Computed values

Task: estimate the r2SCAN+rVV10 result for one He atom in amorphous SnO2 (at one cell's bottleneck, in a ring of 5 Sn and 5 O atoms, centred 1.83 Å from the nearest atom of the undisturbed glass, closest contact He to O 2.13 Å) (remark: not checked against measurements; a learned potential made the glass).
Answer: barrier to permeation (highest point of the easiest path through the glass, relative to the free gas) 1.07 eV, barrier to diffusion (highest point of the easiest path through the glass, relative to the lowest site) 0.96 eV and zero-point correction to the barrier to permeation 0.07 eV

Q: What does r2SCAN+rVV10 give for one triplet O2 molecule in GeSe2 with an amorphous structure (in the limiting constriction of one cell, whose centre lies 2.46 Å from the nearest atom of the undistorted network, shortest contact 2.88 Å for O···Se) (remark: not checked against measurements; a learned potential made the glass; the search can miss sites where the gas takes an electron or reacts; the top is approximate, as no saddle converged)?
A: The barrier to permeation (highest point of the easiest path through the glass, relative to the free gas) is 0.33 eV, the barrier to diffusion (highest point of the easiest path through the glass, relative to the lowest site) is 0.59 eV and the zero-point correction to the barrier to permeation is 0.03 eV.

Q: What does rev-vdW-DF2 on r2SCAN+rVV10 geometries give for one N2 molecule in Y2O3 with an amorphous structure (in the limiting constriction of one cell, whose centre lies 1.82 Å from the nearest atom of the undistorted network, shortest contact 2.18 Å for N···O) (remark: not checked against measurements; a learned potential made the glass; bonds of the glass change; the gas is partly an ion, which semilocal DFT favours; a lower path may be missing)?
A: The barrier to permeation (highest point of the easiest path through the glass, relative to the free gas) is 3.21 eV and the barrier to diffusion (highest point of the easiest path through the glass, relative to the lowest site) is 2.37 eV.

Q: What does r2SCAN on r2SCAN+rVV10 geometries give for one N2 molecule in Al3O3N with an amorphous structure (at one cell's bottleneck, in a ring of 6 Al, 1 N and 5 O atoms, centred 0.91 Å from the nearest atom of the undisturbed glass, closest contact N to Al 2.17 Å) (remark: not checked against measurements; a learned potential made the glass; bonds of the glass change; for the intact gas, which may also react with the glass)?
A: The barrier to permeation (highest point of the easiest path through the glass, relative to the free gas) is 5.25 eV and the barrier to diffusion (highest point of the easiest path through the glass, relative to the lowest site) is 3.14 eV.

Task: estimate the r2SCAN+rVV10 result for one He atom in amorphous SiO_x network with stoichiometry x = 1.75 (represented by Si40O70) (at one cell's bottleneck, in a ring of 7 Si and 7 O atoms, centred 2.07 Å from the nearest atom of the undisturbed glass, closest contact He to O 2.28 Å) (remark: not checked against measurements; the glass is a bond-switching model).
Answer: barrier to permeation (highest point of the easiest path through the glass, relative to the free gas) 0.37 eV and zero-point correction to the barrier to permeation 0.05 eV

Q: What does r2SCAN on r2SCAN+rVV10 geometries give for one NO molecule in densified non-crystalline SiO2 (at one cell's bottleneck, in a ring of 10 Si and 10 O atoms, centred 2.04 Å from the nearest atom of the undisturbed glass, closest contact N to O 2.23 Å) (remark: not checked against measurements; the glass is a bond-switching model; the search can miss sites where the gas takes an electron or reacts)?
A: The barrier to permeation (highest point of the easiest path through the glass, relative to the free gas) is 1.79 eV and the barrier to diffusion (highest point of the easiest path through the glass, relative to the lowest site) is 1.70 eV.

Task: estimate the rev-vdW-DF2 on r2SCAN+rVV10 geometries result for one H2O molecule in amorphous TiO2 (at one cell's bottleneck, in a ring of 7 Ti and 7 O atoms, centred 1.6 Å from the nearest atom of the undisturbed glass, closest contact H to O 1.48 Å) (remark: not checked against measurements; a learned potential made the glass; bonds of the glass change; for the intact gas, which may also react with the glass; a lower path may be missing).
Answer: barrier to permeation (highest point of the easiest path through the glass, relative to the free gas) 1.75 eV and barrier to diffusion (highest point of the easiest path through the glass, relative to the lowest site) 2.27 eV

Task: estimate the rev-vdW-DF2 on r2SCAN+rVV10 geometries result for one Ne atom in GeS2 with an amorphous structure (in the limiting constriction of one cell, whose centre lies 2.39 Å from the nearest atom of the undistorted network, shortest contact 2.75 Å for Ne···S) (remark: not checked against measurements; a learned potential made the glass; the barrier is only a lower bound for its path; the top is approximate, as no saddle converged).
Answer: barrier to permeation (highest point of the easiest path through the glass, relative to the free gas) 0.29 eV and barrier to diffusion (highest point of the easiest path through the glass, relative to the lowest site) 0.35 eV

Task: estimate the PBE0-D3(BJ) on r2SCAN+rVV10 geometries result for one HF molecule in As2Se3 with an amorphous structure (in the limiting constriction of one cell, whose centre lies 2.19 Å from the nearest atom of the undistorted network, shortest contact 2.60 Å for H···Se) (remark: not checked against measurements; a learned potential made the glass; the gas only turns or shifts at the saddle; a lower path may be missing).
Answer: barrier to permeation (highest point of the easiest path through the glass, relative to the free gas) 0.09 eV and barrier to diffusion (highest point of the easiest path through the glass, relative to the lowest site) 0.54 eV

Q: What does r2SCAN+rVV10 give for one Ar atom in amorphous MgAl2O4 (remark: not checked against measurements; a learned potential made the glass; in some cells a lower path may be missing)?
A: The barrier to permeation (highest point of the easiest path through the glass, relative to the free gas, median over 5 cells) is 4.39 eV, the barrier to permeation with zero-point energy (highest point of the easiest path through the glass, relative to the free gas, median over 5 cells) is 4.42 eV, the barrier to diffusion (highest point of the easiest path through the glass, relative to the lowest site, median over 5 cells) is 3.40 eV and the barrier to diffusion with zero-point energy (highest point of the easiest path through the glass, relative to the lowest site, median over 5 cells) is 3.41 eV.

Q: What does r2SCAN+rVV10 give for one triplet O2 molecule in amorphous Sc2O3 (at one cell's bottleneck, in a ring of 4 Sc and 4 O atoms, centred 1.84 Å from the nearest atom of the undisturbed glass, closest contact O to O 2.08 Å) (remark: not checked against measurements; a learned potential made the glass; bonds of the glass change; the search can miss sites where the gas takes an electron or reacts; for the intact gas, which may also react with the glass; the gas is partly an ion, which semilocal DFT favours; some of the gas's spin passes to the glass; a lower path may be missing)?
A: The barrier to permeation (highest point of the easiest path through the glass, relative to the free gas) is 4.14 eV, the barrier to diffusion (highest point of the easiest path through the glass, relative to the lowest site) is 2.78 eV and the zero-point correction to the barrier to permeation is 0.06 eV.

Q: What does rev-vdW-DF2 on r2SCAN+rVV10 geometries give for one HF molecule in amorphous SiO_x network with stoichiometry x = 1.5 (represented by Si44O66) (at one cell's bottleneck, in a ring of 7 Si and 5 O atoms, centred 2.05 Å from the nearest atom of the undisturbed glass, closest contact H to O 1.43 Å) (remark: not checked against measurements; the glass is a bond-switching model)?
A: The barrier to permeation (highest point of the easiest path through the glass, relative to the free gas) is 0.33 eV and the barrier to diffusion (highest point of the easiest path through the glass, relative to the lowest site) is 0.77 eV.